| compound | space group | method | remark | result | experimental value |
|---|---|---|---|---|---|
| SnCoO4 | Pnma | r2SCAN+U+rVV10 | the magnetic order is undecided | largest atomic moment 0.90 μB; magnetisation 0.18 T; lead of parallel spins over the best other order 0.0 meV per magnetic atom | - |
| Pd6Ni4Te | P4/mmm | r2SCAN | the magnetic order is undecided | largest atomic moment 1.00 μB; magnetisation 0.31 T; size of the spin polarisation at Fermi level 66 %; lead of parallel spins over the best other order 0.2 meV per magnetic atom | - |
| NaCuMnSe2 | P3m1 | r2SCAN | - | largest atomic moment 4.14 μB; magnetisation 0.00 T; lead of parallel spins over the best other order -91 meV per magnetic atom | - |
| MgOs2O6 | P42/mnm | r2SCAN | - | largest atomic moment 1.03 μB; magnetisation 0.00 T; lead of parallel spins over the best other order -145 meV per magnetic atom | - |
| TiGaIn3Fe6MnO18 | Pnn2 | r2SCAN+U | - | largest atomic moment 4.22 μB; magnetisation 0.17 T; lead of parallel spins over the best other order -200 meV per magnetic atom | - |
| LiMnMoO4F | Cc | r2SCAN | - | largest atomic moment 4.09 μB; magnetisation 0.00 T; lead of parallel spins over the best other order -36 meV per magnetic atom | - |
| MnBa2F7 | C2/c | r2SCAN+U | - | largest atomic moment 3.22 μB; magnetisation 0.00 T; lead of parallel spins over the best other order -2 meV per magnetic atom | - |
| V2GaInO6 | P-6m2 | r2SCAN+U | the magnetic order is undecided | largest atomic moment 1.66 μB; magnetisation 0.41 T; lead of parallel spins over the best other order 0.0 meV per magnetic atom | - |
| CsBi11Fe12MoO38 | Imm2 | r2SCAN+rVV10 | - | largest atomic moment 3.69 μB; magnetisation 0.00 T; lead of parallel spins over the best other order -261 meV per magnetic atom | - |
| TaFe3Se5 | Pc | r2SCAN+rVV10 | - | largest atomic moment 3.01 μB; magnetisation 0.00 T; lead of parallel spins over the best other order -184 meV per magnetic atom | - |
| MgCuO2 | I4_1/amd | r2SCAN+U | - | largest atomic moment 0.69 μB; magnetisation 0.00 T; lead of parallel spins over the best other order -4 meV per magnetic atom | - |
| Hf2CoSe6 | P-3m1 | r2SCAN+rVV10 | the magnetic order is undecided | largest atomic moment 0.18 μB; magnetisation 0.00 T; size of the spin polarisation at Fermi level 0.00 %; lead of parallel spins over the best other order 0.0 meV per magnetic atom | - |
| Sc2Mn5 | Cm | r2SCAN | the magnetic order is undecided | largest atomic moment 3.72 μB; magnetisation 0.00 T; size of the spin polarisation at Fermi level 0.00 %; lead of parallel spins over the best other order -226 meV per magnetic atom | - |
| NbCoF6 | P2_1/c | r2SCAN+U | - | largest atomic moment 2.61 μB; magnetisation 0.00 T; lead of parallel spins over the best other order -2 meV per magnetic atom | - |
| V2Fe2O7 | C2/c | r2SCAN+U | - | largest atomic moment 3.32 μB; magnetisation 0.00 T; lead of parallel spins over the best other order -4 meV per magnetic atom | - |
| TiMnCaN3 | P4/nmm | r2SCAN | - | largest atomic moment 3.16 μB; magnetisation 0.00 T; lead of parallel spins over the best other order -52 meV per magnetic atom | - |
| NiPd2F6 | Pnnm | r2SCAN+U | - | largest atomic moment 1.72 μB; magnetisation 0.00 T; lead of parallel spins over the best other order -76 meV per magnetic atom | - |
| NiTl2GeO5 | P1 | r2SCAN+U | the magnetic order is undecided | largest atomic moment 1.71 μB; magnetisation 0.05 T; size of the spin polarisation at Fermi level 68 %; lead of parallel spins over the best other order -1 meV per magnetic atom | - |
| MnPb2O3 | Pmmn | r2SCAN+U+rVV10 | - | largest atomic moment 4.01 μB; magnetisation 0.00 T; lead of parallel spins over the best other order -72 meV per magnetic atom | - |
| TcTa2K3O8F | Cmmm | r2SCAN | - | largest atomic moment 1.51 μB; magnetisation 0.00 T; lead of parallel spins over the best other order -117 meV per magnetic atom | - |
| Mn5SiO12 | C2/m | r2SCAN+U | the magnetic order is undecided | largest atomic moment 2.51 μB; magnetisation 0.22 T; lead of parallel spins over the best other order -27 meV per magnetic atom | - |
| VSb2Se7 | C2/m | r2SCAN+rVV10 | the magnetic order is undecided | largest atomic moment 1.66 μB; magnetisation 0.00 T; size of the spin polarisation at Fermi level 0.00 % | - |
| CoF3 | Cmmm | r2SCAN+U | - | largest atomic moment 3.13 μB; magnetisation 0.00 T; lead of parallel spins over the best other order -240 meV per magnetic atom | CoF3 (R-3c): ordered moment 4.4 μB (for Co, 4.2 K) |
| ErRu3O9 | P-3m1 | r2SCAN | 4f moments left out | largest atomic moment 1.33 μB; magnetisation 0.00 T; lead of parallel spins over the best other order -164 meV per magnetic atom | - |
| Co3ZnGa3 | I4mm | r2SCAN | the magnetic order is undecided | largest atomic moment 0.82 μB; magnetisation 0.00 T; size of the spin polarisation at Fermi level 0.00 % | - |
| Fe4MnBaO8 | P-31m | HSE06 | the magnetic order is undecided | largest atomic moment 4.28 μB; magnetisation 0.32 T; lead of parallel spins over the best other order -298 meV per magnetic atom | - |
| CoSrN | I4/mmm | r2SCAN | - | largest atomic moment 1.57 μB; magnetisation 0.00 T; lead of parallel spins over the best other order -57 meV per magnetic atom | - |
| Fe2GeO5 | P-1 | r2SCAN+U | - | largest atomic moment 4.00 μB; magnetisation 0.00 T; lead of parallel spins over the best other order -48 meV per magnetic atom | - |
| Ga2RuO6 | P21/c | r2SCAN | - | largest atomic moment 0.45 μB; magnetisation 0.00 T | - |
| In2Mn3Cr3 | Amm2 | r2SCAN | - | largest atomic moment 3.98 μB; magnetisation 0.65 T; size of the spin polarisation at Fermi level 29 %; lead of parallel spins over the best other order -283 meV per magnetic atom | - |
| ScFe3Al2 | C2/m | r2SCAN | - | largest atomic moment 2.49 μB; magnetisation 0.81 T; size of the spin polarisation at Fermi level 39 %; lead of parallel spins over the best other order 42 meV per magnetic atom | - |
| TiMnCu2O6 | P2/m | r2SCAN+U | the magnetic order is undecided | largest atomic moment 2.66 μB; size of the spin polarisation at Fermi level 16 %; lead of parallel spins over the best other order -3 meV per magnetic atom | - |